wurtzite zinc monoxide, Pb substituting for Zn, charge +2, atom: Zn with 4 O at 1.93 to 2.07 Å, 3.3 Å from the defect
functional: HSE06 ΔSCF on r2SCAN geometries
remark: such values missed their lab check, which had only other elements
E_B(Zn 2p) − E_B(Zn 2p, perfect crystal): 1.02 eV

reduced-density amorphous InGaZnO4 (ρ = 5.53 g cm⁻³), Zn atom (neighbours O at 1.91, 1.97, 1.97 and 2.07 Å; nearest metal In at 2.93 Å; 2.52 Å from the defect) at interstitial H (charge +1; as a hydroxyl; nearest metals Zn at 2.5 Å, Ga at 2.7 Å, In at 2.8 Å, Zn at 2.9 Å and Zn at 3.0 Å)
functional: r2SCAN ΔSCF
remark: not checked against measurements; a learned potential made the glass; without the cell's charged background, about 0.2 eV higher per unit of positive charge
Zn 2p core-level shift (CLS) from the mean Zn binding energy in the pristine film: 0.39 eV

a-GaZnO (Ga:Zn = 1:2), Zn atom (neighbours O at 1.94, 1.99 and 2.01 Å; H at 1.69 Å; nearest metal Zn at 2.59 Å; 1.69 Å from the defect) at interstitial H (charge -1; as H on metal; nearest metals Zn at 1.7 Å, Zn at 1.7 Å, Zn at 2.6 Å, Ga at 2.6 Å and Zn at 3.4 Å)
functional: r2SCAN ΔSCF
remark: not checked against measurements; a learned potential made the glass; usually not the lowest form at this charge; without the cell's charged background, about 0.2 eV higher per unit of positive charge
Zn 2p core-level shift (CLS) from the mean Zn binding energy in the pristine film: -0.37 eV

amorphous InGaZnO_x (In/Ga/Zn molar ratio 2/1/3), Zn atom (neighbours O at 1.89, 1.90, 2.02 and 2.02 Å; nearest metal Ga at 2.88 Å; 2.48 Å from the defect) at interstitial H (charge +1; as a hydroxyl; nearest metals Zn at 2.5 Å, Zn at 2.5 Å, In at 2.7 Å, Zn at 2.7 Å and In at 3.0 Å)
functional: HSE06 ΔSCF on r2SCAN geometries
remark: not checked against measurements; a learned potential made the glass; without the cell's charged background, about 0.2 eV higher per unit of positive charge
Zn 2p core-level shift (CLS) from the mean Zn binding energy in the pristine film: 0.31 eV

a-InZnO (In:Zn = 1:1), Zn atom (neighbours O at 1.97, 1.99, 2.17 and 2.24 Å; H at 1.68 Å; nearest metal Zn at 2.83 Å; 1.68 Å from the defect) at interstitial H (charge -1; as H on metal; nearest metals Zn at 1.7 Å, In at 1.8 Å, Zn at 2.7 Å, Zn at 2.8 Å and Zn at 2.8 Å)
functional: LAK ΔSCF on r2SCAN geometries
remark: not checked against measurements; a learned potential made the glass; usually not the lowest form at this charge; without the cell's charged background, about 0.2 eV higher per unit of positive charge
Zn 2p core-level shift (CLS) from the mean Zn binding energy in the pristine film: 0.08 eV

a-HfO2/a-InGaZnO4 stack, Zn atom (bonded to 5 O at 1.92 to 2.23 Å; 0.3 Å into the amorphous InGaZnO4 from the interface) in a stack
functional: r2SCAN ΔSCF on HSE06 geometries
remark: atoms' shifts narrowly missed their lab check; one small model of the interface
Zn 2p binding energy shift relative to the average inside the amorphous InGaZnO4: -0.39 eV

amorphous InGaZnO_x (In/Ga/Zn molar ratio 4/2/3), Zn atom (neighbours O at 1.92, 2.01, 2.05, 2.12 and 2.32 Å; nearest metal Zn at 3.03 Å; 2.64 Å from the defect) at interstitial H (charge +1; as a hydroxyl; nearest metals Zn at 2.3 Å, Zn at 2.6 Å, Zn at 2.7 Å, In at 2.8 Å and In at 2.8 Å)
functional: LAK ΔSCF on r2SCAN geometries
remark: not checked against measurements; a learned potential made the glass; without the cell's charged background, about 0.2 eV higher per unit of positive charge
Zn 2p core-level shift (CLS) from the mean Zn binding energy in the pristine film: 0.05 eV

amorphous InGaZnO_x (In/Ga/Zn molar ratio 2/1/1), Zn atom (neighbours O at 1.97, 2.01, 2.03 and 2.49 Å; H at 1.66 Å; nearest metal Zn at 3.04 Å; 1.66 Å from the defect) at an O vacancy holding two H (charge 0; as two H on metals; the missing O was bonded to 1 In, 1 Ga and 2 Zn; nearest metals In at 1.9 Å, Ga at 2.0 Å, Zn at 2.1 Å, Zn at 2.2 Å and Zn at 3.6 Å)
functional: r2SCAN ΔSCF
remark: not checked against measurements; a learned potential made the glass
Zn 2p core-level shift (CLS) from the mean Zn binding energy in the pristine film: 0.17 eV

a-GaZnO (Ga:Zn = 2:1), Zn atom (neighbours O at 1.99, 2.02, 2.03, 2.16 and 2.16 Å; nearest metal Ga at 3.02 Å), melt-quench model no. 1, without defects
functional: HSE06 ΔSCF on r2SCAN geometries
remark: not checked against measurements; a learned potential made the glass
Zn 2p core-level shift (CLS) from the mean Zn binding energy in the pristine film: -0.07 eV

a-InZnO (In:Zn = 1:3), Zn atom (neighbours O at 1.89, 1.90 and 2.33 Å; H at 1.66 Å; nearest metal Zn at 2.60 Å; 1.66 Å from the defect) at an O vacancy holding one H (charge -1; as H on metal; the missing O was bonded to 1 In and 3 Zn; nearest metals Zn at 1.9 Å, Zn at 2.0 Å, Zn at 2.1 Å, In at 2.1 Å and Zn at 3.0 Å)
functional: HSE06 ΔSCF on r2SCAN geometries
remark: not checked against measurements; a learned potential made the glass; it may ionize in a larger cell; metals trap two of the electrons, and in HSE06 such forms are almost never as stable as charge +1; without the cell's charged background, about 0.2 eV higher per unit of positive charge
Zn 2p core-level shift (CLS) from the mean Zn binding energy in the pristine film: 0.62 eV

amorphous InGaZnO_x (In/Ga/Zn molar ratio 1/1/2), nearest metal to an H on metal at an O vacancy holding two H (charge 0)
functional: LAK ΔSCF on r2SCAN geometries
remark: not checked against measurements; a learned potential made the glass; some sites include a lasting rearrangement of the glass
ΔBE(Zn 2p) relative to the Zn mean in the defect-free film (max of 4 Zn sites): 0.44 eV
1-standard-deviation spread of the Zn 2p XPS chemical shift over the 4 sites at which that atom is zinc: 0.52 eV

amorphous SiO2 on amorphous InGaZnO4 (model 2), Zn atom (bonded to 5 O at 1.91 to 2.20 Å; 1.2 Å into the amorphous InGaZnO4 from the interface) in a stack
functional: HSE06 ΔSCF
remark: atoms' shifts narrowly missed their lab check; one small model of the interface
Zn 2p binding energy shift relative to the average inside the amorphous InGaZnO4: -0.22 eV

a-InZnO (In:Zn = 1:5), Zn atom (neighbours O at 1.89, 1.95 and 2.01 Å; H at 1.71 Å; nearest metal Zn at 2.75 Å; 1.71 Å from the defect) at an O vacancy holding two H (charge 0; as two H on metals; the missing O was bonded to 1 In and 3 Zn; nearest metals Zn at 2.0 Å, Zn at 2.1 Å, In at 2.4 Å, Zn at 2.6 Å and Zn at 2.6 Å)
functional: HSE06 ΔSCF on r2SCAN geometries
remark: not checked against measurements; a learned potential made the glass
Zn 2p core-level shift (CLS) from the mean Zn binding energy in the pristine film: 0.14 eV

amorphous InGaZnO_x (In/Ga/Zn molar ratio 2/1/2), Zn atom (neighbours O at 1.93, 2.01 and 2.03 Å; H at 1.67 Å; nearest metal Zn at 2.74 Å; 1.67 Å from the defect) at an O vacancy holding one H (charge +1; as H on metal; the missing O was bonded to 1 In, 1 Ga and 2 Zn; nearest metals Zn at 2.0 Å, Zn at 2.0 Å, Ga at 2.2 Å, In at 2.9 Å and Zn at 3.1 Å)
functional: HSE06 ΔSCF on r2SCAN geometries
remark: not checked against measurements; a learned potential made the glass; includes a lasting rearrangement of the glass; without the cell's charged background, about 0.2 eV higher per unit of positive charge
Zn 2p core-level shift (CLS) from the mean Zn binding energy in the pristine film: 0.68 eV

amorphous InGaZnO_x (In/Ga/Zn molar ratio 1/1/4), Zn atom (neighbours O at 1.95, 1.96 and 2.00 Å; H at 1.58 Å; nearest metal Zn at 2.81 Å; 1.58 Å from the defect) at an O vacancy holding one H (charge -1; as H on metal; the missing O was bonded to 4 Zn; nearest metals Zn at 1.5 Å, Zn at 1.7 Å, In at 2.1 Å, Zn at 2.7 Å and Zn at 3.3 Å)
functional: LAK ΔSCF on r2SCAN geometries
remark: not checked against measurements; a learned potential made the glass; it may ionize in a larger cell; metals trap two of the electrons, and in HSE06 such forms are almost never as stable as charge +1; without the cell's charged background, about 0.2 eV higher per unit of positive charge
Zn 2p core-level shift (CLS) from the mean Zn binding energy in the pristine film: -0.20 eV

amorphous In-Ga-Zn oxide (In:Ga:Zn = 3:1:2), Zn atom (with a share of the trapped electrons; neighbours O at 1.95, 2.03 and 2.06 Å; nearest metal Ga at 2.42 Å; 1.85 Å from the defect) at an O vacancy (charge 0; the missing O was bonded to 1 In, 1 Ga and 2 Zn; nearest metals Ga at 1.8 Å, Zn at 1.9 Å, Zn at 2.4 Å, In at 2.5 Å and In at 3.4 Å)
functional: HSE06 ΔSCF on r2SCAN geometries
remark: not checked against measurements; a learned potential made the glass
Zn 2p core-level shift (CLS) from the mean Zn binding energy in the pristine film: -0.09 eV

a-GaZnO (Ga:Zn = 1:5), Zn atom (with a share of the trapped electrons; neighbours O at 2.00, 2.00 and 2.18 Å; nearest metal Zn at 2.41 Å; 2.6 Å from the defect) at interstitial H (charge -1; as a hydroxyl; nearest metals Zn at 2.5 Å, Zn at 2.5 Å, Zn at 2.6 Å, Zn at 2.6 Å and Zn at 3.1 Å)
functional: r2SCAN ΔSCF
remark: not checked against measurements; a learned potential made the glass; metals trap two of the electrons, and in HSE06 such forms are almost never as stable as charge +1; includes a lasting rearrangement of the glass; without the cell's charged background, about 0.2 eV higher per unit of positive charge
Zn 2p core-level shift (CLS) from the mean Zn binding energy in the pristine film: -0.30 eV

amorphous In-Ga-Zn oxide (In:Ga:Zn = 5:1:3), Zn atom (with a share of the trapped electrons; neighbours O at 1.97, 1.97 and 2.03 Å; nearest metal In at 2.56 Å; 4.59 Å from the defect) at interstitial H (charge -1; as a hydroxyl; nearest metals Zn at 2.7 Å, In at 2.8 Å, In at 2.8 Å, In at 2.8 Å and Zn at 2.9 Å)
functional: r2SCAN ΔSCF
remark: not checked against measurements; a learned potential made the glass; it may ionize in a larger cell; metals trap two of the electrons, and in HSE06 such forms are almost never as stable as charge +1; includes a lasting rearrangement of the glass; without the cell's charged background, about 0.2 eV higher per unit of positive charge
Zn 2p core-level shift (CLS) from the mean Zn binding energy in the pristine film: -0.09 eV

amorphous InGaZnO_x (In/Ga/Zn molar ratio 3/1/1), Zn atom (neighbours O at 1.99, 1.99 and 2.00 Å; H at 1.78 Å; nearest metal In at 3.10 Å; 1.78 Å from the defect) at an O vacancy holding one H (charge +1; as H on metal; the missing O was bonded to 1 In and 3 Zn; nearest metals In at 2.0 Å, Zn at 2.1 Å, Zn at 2.2 Å, Zn at 2.7 Å and Zn at 3.2 Å)
functional: r2SCAN ΔSCF
remark: not checked against measurements; a learned potential made the glass; without the cell's charged background, about 0.2 eV higher per unit of positive charge
Zn 2p core-level shift (CLS) from the mean Zn binding energy in the pristine film: 0.59 eV

a-Al2O3/a-InGa3Zn2O8 stack, Zn atom (bonded to 4 O at 1.87 to 2.26 Å; 2.3 Å from the defect's centre; 0.8 Å into the amorphous InGa3Zn2O8 from the interface) at a Ga vacancy with added 2 H (charge -1; 2.4 Å into the amorphous InGa3Zn2O8 from the interface) in a stack
functional: PBEsol ΔSCF on HSE06 geometries
remark: atoms' shifts narrowly missed their lab check; one small model of the interface; includes a wider rearrangement of the stack
ΔE_B(Zn 2p) referenced to the average line position inside the a-InGa3Zn2O8 layer without the defect: 0.10 eV
Zn 2p ΔBE (initial-state part, ref. mean BE inside a-InGa3Zn2O8 without the defect): -0.07 eV
final-state relaxation component of the zinc 2p photoemission shift from the average line inside the amorphous InGa3Zn2O8 before the defect is introduced: 0.17 eV

a-HfO2/a-In3GaZn2O8 stack, Zn atom (bonded to 3 O at 1.84 to 2.07 Å and 1 N at 1.92 Å; bonded to the added N; 1.9 Å into the amorphous In3GaZn2O8 from the interface) at N on O's site with added H (charge +3; spin moment 1 μB; 1.8 Å into the amorphous In3GaZn2O8 from the interface) in a stack
functional: r2SCAN ΔSCF on HSE06 geometries
remark: atoms' shifts narrowly missed their lab check; one small model of the interface; the mean of any spin-split line; includes a wider rearrangement of the stack; atoms move off their sites; a lower structure may be missing
Zn 2p core-level shift relative to the same atom in the defect-free structure: 0.47 eV

a-GaZnO (Ga:Zn = 5:1), Zn atom (neighbours O at 1.90, 1.96, 1.97, 2.13 and 2.29 Å; nearest metal Ga at 3.16 Å), melt-quench model no. 2, without defects
functional: HSE06 ΔSCF on r2SCAN geometries
remark: not checked against measurements; a learned potential made the glass
Zn 2p core-level shift (CLS) from the mean Zn binding energy in the pristine film: -0.46 eV

amorphous InGaZnO_x (In/Ga/Zn molar ratio 1/3/2), Zn atom (neighbours O at 2.01, 2.01, 2.09, 2.10 and 2.21 Å; nearest metal Ga at 2.88 Å; 2.74 Å from the defect) at an O vacancy (charge +2; the missing O was bonded to 2 In and 1 Zn; nearest metals In at 2.2 Å, In at 2.5 Å, Zn at 2.7 Å, Ga at 3.4 Å and Ga at 3.5 Å)
functional: LAK ΔSCF on r2SCAN geometries
remark: not checked against measurements; a learned potential made the glass; includes a lasting rearrangement of the glass; without the cell's charged background, about 0.2 eV higher per unit of positive charge
Zn 2p core-level shift (CLS) from the mean Zn binding energy in the pristine film: 0.37 eV

amorphous Ga-Zn oxide (Ga:Zn = 1:1), Zn atom (neighbours O at 1.93, 2.00 and 2.01 Å; H at 1.69 and 2.09 Å; nearest metal Ga at 3.11 Å; 1.69 Å from the defect) at an O vacancy holding two H (charge 0; as two H on metals; the missing O was bonded to 2 Ga and 1 Zn; nearest metals Ga at 1.8 Å, Zn at 1.9 Å, Ga at 2.2 Å, Zn at 3.2 Å and Ga at 3.2 Å)
functional: r2SCAN ΔSCF
remark: not checked against measurements; a learned potential made the glass
Zn 2p core-level shift (CLS) from the mean Zn binding energy in the pristine film: -0.12 eV